Calculated properties

1. AlMe2Cl adsorbed on Ru(0001), with a full layer of H in fcc hollows, associative (non-dissociative) adsorption at 0.99 nm⁻²: r²SCAN+rVV10 (remark: not checked against measurements) adsorption energy (against half a free [AlMe2Cl]2 molecule) 0.11 eV
2. Ir (Fm3̄m, cubic), freestanding 0.67-nm-thick (111)-oriented thin film, 3 atomic layers thick, top surface covered by an ordered nitrogen overlayer at 7.8 atoms nm⁻², T = 300 K, current ∥ [12̄1]: PBEsol on rescaled r²SCAN geometries (remark: not checked against measurements) ballistic conductance per width (Fermi level shifted by -0.2 eV) 12.5 G₀/nm, ballistic conductance per width (Fermi level shifted by -0.1 eV) 12.1 G₀/nm, ballistic conductance per width (Fermi level shifted by +0.1 eV) 11.2 G₀/nm, ballistic conductance per width (Fermi level shifted by +0.2 eV) 10.8 G₀/nm
3. michenerite (BiPdTe), structure optimized with r2SCAN: r²SCAN + Boltzmann transport with a constant mean free path (remark: this method missed its lab check; without dispersion, so weakly bound layers or chains may lie too far apart; the mean Hall coefficient's sign depends on the scattering that is assumed; the bands' parts of the mean Hall coefficient nearly cancel, so unequal scattering could change even its sign) ordinary weak-field Hall coefficient at 295 K (negative if electron-like) 1.70 ×10⁻¹⁰ m³/C
4. polar orthorhombic ZrO₂ (space group Pca2₁), (011) thin film under -3% biaxial strain: r²SCAN (remark: not checked against measurements) mean static permittivity (at fixed strain) 24.9, static permittivity normal to the film (at fixed strain) 26.7, mean optical permittivity 5.06, static permittivity along the long axis a (at fixed strain) 20.1, static permittivity along b (at fixed strain) 26.5, static permittivity along the polar axis c (at fixed strain) 28.0
5. ZrO₂ (polar orthorhombic Pca2₁) doped with Cd on 6.25% of the cation sublattice and charge-balanced by vacancies on 3.12% of O sites, σ = 0, Zr₃₀Cd₂O₆₂ SQS (one configuration), monodomain, direction 1 = longest axis, direction 3 = +P defined from the fluorite structure: PBEsol (remark: not checked against measurements) elastic constant C44 71 GPa, elastic constant C55 71 GPa, elastic constant C66 99 GPa
6. electron-impact fragmentation of S₃ gas into the cation S₂⁺ and the atomic anion S⁻, parent molecule: trisulfur: CCSD(T)//ωB97X-D3(BJ) (remark: not checked against measurements; spin-contaminated) thermochemical threshold energy at 0 K 9.78 eV
7. neutral complex [PdCl₂(H₂O)₂] in water, singlet with a square-planar ligand arrangement: B3LYP-D4/C-PCM with no outer waters highest harmonic wavenumber 3781 cm-1
8. interstitial hydrogen in amorphous gallium zinc oxide (Ga:Zn = 1:1), simulation cell of 162 atoms, sample ID 6: HSE06 (relaxed in HSE06) (remark: a learned potential made the glass; not checked against measurements; the RPA puts such levels lower in energy) transition level below conduction band (+1/-1, between each charge's most stable site, counting only the hydride at -1) -0.41 eV, transition level below conduction band (+1/-1, between each charge's most stable site) -0.29 eV
9. a-InGaZnO (In:Ga:Zn = 5:1:6), metal with the most spin at interstitial H (charge 0; with a neutral H atom or a hole on O): HSE06 on r²SCAN geometries (remark: a learned potential made the glass; the isotropic part lacks core polarization; such forms are almost never the stable ones; most sites ionize in HSE06) isotropic ⁶⁷Zn hyperfine coupling (mean over 9 sites where that is Zn) -47.0 MHz, isotropic ⁶⁷Zn hyperfine coupling (lowest of 9 sites where that is Zn) -81.0 MHz, isotropic ⁶⁷Zn hyperfine coupling (highest of 9 sites where that is Zn) 2.0 MHz, scatter (1σ) of the isotropic ⁶⁷Zn hyperfine coupling (over 9 sites where that is Zn) 25 MHz, isotropic ⁶⁷Zn hyperfine coupling (mean over the 3 sites where it's bonded to 3 O and 1 H) -29.0 MHz, isotropic ⁶⁷Zn hyperfine coupling (mean over the 6 sites where it's bonded to 4 O and 1 H) -57.0 MHz
10. amorphous SiO2 with 4.1 OH per nm², reaction O-H* + Hf(NMe2)4 → O-Hf(NMe2)3* + HNMe2 (Hf(NMe2)4 = tetrakis(dimethylamido)hafnium) at a full inhibitor layer of CF3COOH (bound by CF3COOH + OH* → C2O2F3* + H2O; 3.4 per nm²), less one molecule per cell,, 1.45 nm² cell: optB88-vdW//r²SCAN+rVV10 (remark: not checked against measurements; from a constrained structure, not a true saddle; one patch of a glass that a learned potential made; the slab has a lower form) transition-state energy (relative to the separated reactants) -0.59 eV, activation barrier (from the adsorbed state) 0.41 eV
11. bare C54-TiSi2(001), reaction MoO2Cl2 → MoO2Cl* + Cl* at a full inhibitor layer of butanethiol (bound by BuSH → C4H9S* + H*; 5.1 per nm²), less one molecule per cell,, 1.57 nm² cell: optB88-vdW//r²SCAN+rVV10 (remark: not checked against measurements; from a constrained structure, not a true saddle; the slab has a lower form) transition-state energy (relative to the separated reactants) -2.08 eV
12. hydroxylated α-Al₂O₃(0001) (15.3 bridging OH/nm²), C atom (in C3H8HfN; bonded to 3 H and C) of the adsorbed product of the step O-H* + (O)2Hf(NEtMe)2* → (O)3Hf(NEtMe)* + HNEtMe (earlier: Hf(NEtMe)4 binds at O-H and loses NEtMe as HNEtMe, then the grafted group loses NEtMe as HNEtMe to another O-H), surface coverage 0.73 nm⁻²: PBEsol ΔSCF on r²SCAN+rVV10 geometries (remark: not checked against measurements; the product may have lower forms) core-level C 1s binding-energy shift (relative to C bonded to 3 H and C in gaseous Hf(NEtMe)4) -1.05 eV
13. a-InGaZnO (In:Ga:Zn = 4:1:1), O atom (bonded to 2 In and 2 Ga at 2.00 to 2.24 Å), melt-quench model no. 2, without defects: r²SCAN (remark: such values missed their lab check; a learned potential made the glass) quadrupole coupling C_Q of ¹⁷O 2.46 MHz, field-gradient asymmetry η 0.62
14. the gas-phase ion-pair formation e⁻ + SCl2 → SCl⁺ + Cl⁻ + e⁻: ωB97M-V//ωB97X-D3(BJ) (remark: not checked against measurements) thermochemical threshold energy at 0 K 8.62 eV
15. CH₃(a) → CH₂(a) + H(a) on Al₃Sc(111)-Al/Sc: harmonic transition-state theory on rev-vdW-DF2 (remark: this method missed its lab check on barriers) log10 of the forward rate constant in s⁻¹ (200 °C) 3.8, log10 of the forward rate constant in s⁻¹ (300 °C) 5.4, log10 of the forward rate constant in s⁻¹ (400 °C) 6.5, log10 of the backward rate constant in s⁻¹ (300 °C, per site at unit coverages) 2.1
16. the gas-phase ion-pair formation e⁻ + CH2FCHF → CH2FCH⁺ (rearranged) + F⁻ + e⁻, parent molecule: 1,2-difluoroethyl radical: PBE0-D3(BJ)//ωB97X-D3(BJ) (remark: not checked against measurements) thermochemical threshold energy at 0 K 8.92 eV
17. polar Pca2₁ phase of ZrO₂ with 6.25 cat.% Lu and 6.25 cat.% Nb, 0 GPa, Zr₂₈Lu₂Nb₂O₆₄ quasirandom supercell, single configuration: r²SCAN+rVV10 effective coordination number of Lu 6.8, mean bond length of Lu 2.229 Å, effective coordination number of Zr 6.7, mean bond length of Zr 2.145 Å, effective coordination number of Nb 6.4, mean bond length of Nb 2.043 Å
18. Rh_Ni in a-Ni₆₀Nb₄₀, arithmetic mean over sites: r²SCAN (remark: not checked against measurements; a learned potential made the glass; only 2 sites gave a value; sites were chosen for an easy hop of the host's atom) binding energy to a neighbouring Ni vacancy (positive if they attract) 0.14 eV, barrier to hop into a neighbouring Ni vacancy 0.32 eV
19. Mg in place of one Si atom 3.1 Å below the Ni-terminated δ-Ni2Si(100) surface, axes b < a < c: RPBE on rescaled rev-vdW-DF2 geometries (remark: the same calculation in rev-vdW-DF2 missed its lab check on pure metals) segregation energy (from the like site 3.5 Å deep, negative if this site is favored) 0.10 eV
20. Σ17 (223)[1-10] symmetric tilt grain boundary in bcc Nb: r²SCAN + Landauer transport (remark: this method missed its lab check; may not be converged) specific resistance 0.528 fΩ m², mean electron reflection probability 49.8 %, Landauer conductance per area 0.9423 ×10¹⁵ S/m²
21. CH₂CHCCH(a) → CH₂CHCC(a) + H(a) on RhAl(110)-Al/Rh: harmonic transition-state theory on optB88-vdW//rev-vdW-DF2 (remark: the same calculation in rev-vdW-DF2 missed its lab check on barriers) log10 of the forward rate constant in s⁻¹ (200 °C) 3.5, log10 of the forward rate constant in s⁻¹ (300 °C) 5.5, log10 of the forward rate constant in s⁻¹ (400 °C) 6.9, log10 of the backward rate constant in s⁻¹ (300 °C, per site at unit coverages) 5.9, log10 of the reaction probability per collision from the gas (300 °C) 0.0
22. L10 TiGa (P4/mmm, tetragonal): HSE06 (remark: not checked against measurements) Fermi surface area summed over both spins 30.1 Å⁻², mean Fermi velocity 6.42 ×10⁵ m/s, density of states at the Fermi level 0.465 states/(eV atom)
23. an O vacancy with added N near the interface of amorphous SiO2 on amorphous InGaZnO4 (model 2), 5.7 Å into the amorphous SiO2 from interface 1: HSE06 (remark: one site in one model; shallow levels aren't counted) stable charge with the Fermi level at the VBM of amorphous InGaZnO4 1 e, stable charge with the Fermi level at the CBM of amorphous InGaZnO4 -1 e
24. gas-phase dissociation CF3CH=CHF⁻ → CF3CHCF⁻ + H, parent molecule: (E)-1,3,3,3-tetrafluoropropene: ωB97M-V//ωB97X-D3(BJ) (remark: not checked against measurements; the ion is at best metastable) dissociation energy at 0 K 2.05 eV